First-principles data

Q: What does DFT (PBEsol) give for Zr2Hf2S3O3 (Cm) (remark: doubtful: the cell and its end members may not have kept one structure)?
A: The excess enthalpy over a mechanical mixture of C2/m HfZrS3 and C2/m HfZrO3 is 58.57 meV atom⁻¹.